Computed values

Crystal  Space group  System  Functional  Remark  Result
HgAl2Se2 (mercury aluminum selenide)  R-3m, no. 166  -  GGA-PBEsol  doubtful: it relaxed to a cell whose proportions differ from the given one's by over 8%  frequency of the lowest Γ-point optical mode (negative values denote imaginary frequencies) 13.35 cm⁻¹; orientationally averaged electronic relative permittivity ε_r,∞ 7.477; direction-averaged n(0) 2.734
In2AlGaP2Sb2  Pm  -  PET-OMat-S (machine-learned potential)  -  frequency of the lowest Γ-point optical mode (negative values denote imaginary frequencies) 46.45 cm⁻¹
Ca1 I1 N1 Sr1  R3m, no. 160  -  GGA-PBEsol  -  frequency of the lowest Γ-point optical mode (negative values denote imaginary frequencies) 70.74 cm⁻¹; orientationally averaged electronic relative permittivity ε_r,∞ 5.798; mean κ_lat (T = 300 K) 2.836 W/(m K); lattice contribution to the thermal conductivity normal to the c axis at 300 K 3.284 W/(m K); lattice thermal conductivity in the c direction at 300 K 1.940 W/(m K); κ_l,avg (300 K, no isotope scattering) 2.840 W/(m K)
CaAlGa3O7 (calcium aluminum gallium oxide)  P1, no. 1  +1% uniaxial strain along [010]  r2SCAN meta-GGA  -  frequency of the lowest Γ-point optical mode (negative values denote imaginary frequencies) 87.08 cm⁻¹
tetradymite-type Hf2PTe2  R-3m, no. 166  -  r2SCAN+D3(BJ)  -  frequency of the lowest Γ-point optical mode (negative values denote imaginary frequencies) 67.91 cm⁻¹
Mg2V2O7 (magnesium vanadium oxide)  C2/m, no. 12  -1.5% biaxial strain in the (100) plane, other dimensions held  r2SCAN meta-GGA  -  frequency of the lowest Γ-point optical mode (negative values denote imaginary frequencies) 65.53 cm⁻¹; orientationally averaged electronic relative permittivity ε_r,∞ 4.089; direction-averaged n(0) 2.022
Be2Mg2SeTe3  P-4m2  -  HSE06 hybrid DFT  -  frequency of the lowest Γ-point optical mode (negative values denote imaginary frequencies) 39.58 cm⁻¹
Se1 Sn2 Te4 Zn3  R-3m, no. 166  -  r2SCAN+rVV10  -  frequency of the lowest Γ-point optical mode (negative values denote imaginary frequencies) 26.03 cm⁻¹
K2RbSc3S6 (potassium rubidium scandium sulfide)  Cm, no. 8  -  PET-MAD-S 1.6+D3(BJ) (machine-learned potential)  -  frequency of the lowest Γ-point optical mode (negative values denote imaginary frequencies) 94.07 cm⁻¹
Br2 Cl1 K3  P-3m1, no. 164  at 0.5 GPa  GGA-PBEsol  -  frequency of the lowest Γ-point optical mode (negative values denote imaginary frequencies) 60.16 cm⁻¹; orientationally averaged electronic relative permittivity ε_r,∞ 2.581; direction-averaged n(0) 1.607; n_e − n_o -0.003
intermetallic MgYScAl  F-43m, no. 216  -  GGA-PBEsol  -  frequency of the lowest Γ-point optical mode (negative values denote imaginary frequencies) 184.7 cm⁻¹; electron-phonon coupling constant λ 0.198; electronic mean free path at T = 300 K 7.212 nm
Zr2PtAl3  Cmmm  -  GGA-PBEsol  -  frequency of the lowest Γ-point optical mode (negative values denote imaginary frequencies) 93.76 cm⁻¹
intermetallic WPtNi2  I-4m2, no. 119  -  GGA-PBEsol  -  frequency of the lowest Γ-point optical mode (negative values denote imaginary frequencies) 144.5 cm⁻¹
Sc2SiGeTe6  R3  -  rVV10  -  frequency of the lowest Γ-point optical mode (negative values denote imaginary frequencies) 57.58 cm⁻¹
F2 O6 P2 Zr1  P-3m1, no. 164  +3% biaxial strain in the (0001) plane  rVV10  -  frequency of the lowest Γ-point optical mode (negative values denote imaginary frequencies) 64.58 cm⁻¹
Cs2NaTaSe4  I-42m  -  r2SCAN meta-GGA  -  frequency of the lowest Γ-point optical mode (negative values denote imaginary frequencies) 31.45 cm⁻¹; orientationally averaged electronic relative permittivity ε_r,∞ 3.923; direction-averaged n(0) 1.981; n_e − n_o -0.013
PbZrF6 (lead zirconium fluoride)  Fm-3m, no. 225  -  GGA-PBEsol  -  frequency of the lowest Γ-point optical mode (negative values denote imaginary frequencies) 20.11 cm⁻¹; orientationally averaged electronic relative permittivity ε_r,∞ 2.262; direction-averaged n(0) 1.504; n_e − n_o 0.000
BaSr3Ni4Si4 (barium strontium nickel silicide)  I4mm, no. 107  at 3 GPa  GGA-PBEsol  -  frequency of the lowest Γ-point optical mode (negative values denote imaginary frequencies) 86.18 cm⁻¹
intermetallic ZrAuAl  P6_3/mmc, no. 194  +1.5% uniaxial strain along [11-20]  GGA-PBEsol  -  frequency of the lowest Γ-point optical mode (negative values denote imaginary frequencies) -30.55 cm⁻¹
In3Ga5As8 (indium gallium arsenide)  P3m1, no. 156  -  r2SCAN meta-GGA  -  frequency of the lowest Γ-point optical mode (negative values denote imaginary frequencies) 26.19 cm⁻¹; mean κ_lat (T = 300 K) 15.52 W/(m K); lattice contribution to the thermal conductivity normal to the c axis at 300 K 17.85 W/(m K); lattice thermal conductivity in the c direction at 300 K 10.85 W/(m K); κ_l,avg (300 K, no isotope scattering) 15.68 W/(m K)
D019 Ni3Sn  -  +1.6% biaxial strain in the (10-10) plane, other dimensions held  GGA-PBEsol  -  frequency of the lowest Γ-point optical mode (negative values denote imaginary frequencies) 99.33 cm⁻¹
Sn3Pb3S2Se4  C2  +1% biaxial strain in the (010) plane  N12  -  frequency of the lowest Γ-point optical mode (negative values denote imaginary frequencies) -43.08 cm⁻¹
Pt1 S2 Se2 Sn1  C2/m, no. 12  -1.6% uniaxial strain along [001]  r2SCAN+D3(BJ)  -  frequency of the lowest Γ-point optical mode (negative values denote imaginary frequencies) 87.43 cm⁻¹
intermetallic ZrRu2In  Fm-3m, no. 225  -  PET-OMat-S (machine-learned potential)  -  frequency of the lowest Γ-point optical mode (negative values denote imaginary frequencies) 149.6 cm⁻¹
chalcopyrite CdGeP2  -  -3% biaxial strain in the (110) plane, other dimensions held  HISS  -  frequency of the lowest Γ-point optical mode (negative values denote imaginary frequencies) 66.45 cm⁻¹
B2 Ba1 O6 Sn1  R-3, no. 148  -1.5% biaxial strain in the (0001) plane, other dimensions held  GGA-PBEsol  -  frequency of the lowest Γ-point optical mode (negative values denote imaginary frequencies) 90.77 cm⁻¹; orientationally averaged electronic relative permittivity ε_r,∞ 3.308; direction-averaged n(0) 1.819; n_e − n_o -0.107
intermetallic LaY2Cu  P4/mmm, no. 123  -  SevenNet-0 (machine-learned potential)  -  frequency of the lowest Γ-point optical mode (negative values denote imaginary frequencies) 38.54 cm⁻¹
RuAgO4 (ruthenium silver oxide)  I-4, no. 82  -  GGA-PBEsol  -  frequency of the lowest Γ-point optical mode (negative values denote imaginary frequencies) 72.52 cm⁻¹
ScIrSi3 (scandium iridium silicide)  I4mm, no. 107  -  r2SCAN meta-GGA  -  frequency of the lowest Γ-point optical mode (negative values denote imaginary frequencies) 92.20 cm⁻¹
Cu1 O3 Si1  Pmma, no. 51  +3% uniaxial strain along [010]  HSE06+D3(BJ)  not the ground state  frequency of the lowest Γ-point optical mode (negative values denote imaginary frequencies) 44.34 cm⁻¹
Lu6In2O (lutetium indium oxide)  Fm-3m, no. 225  -  r2SCAN meta-GGA  doubtful: the result may have an error that comes from the set-up or the analysis  frequency of the lowest Γ-point optical mode (negative values denote imaginary frequencies) 57.72 cm⁻¹; isotropically averaged linear thermal expansion coefficient (TEC) at 300 K 11.66 ppm/°C
NbPt4  I4/m  -  r2SCAN meta-GGA  -  frequency of the lowest Γ-point optical mode (negative values denote imaginary frequencies) 97.21 cm⁻¹